First-principles data

Formula, System, Theory, Remark, Ru 3d5/2 binding energy shift relative to the substrate peak [eV]
bare RuAl(110), "surface Ru atom (bonded to 6 Al and 4 Ru, and to Cl and Al of the adsorbate; 0.1 Å above the adsorbate-free surface's top heavy atom; one of 2 alike) beside intact adsorbed AlMeCl2, coverage 1.00 per nm²", PBEsol ΔSCF on r²SCAN+rVV10 geometries, "its lab check passed, but had no case like this; at best metastable, as a reacted form is lower", 0.14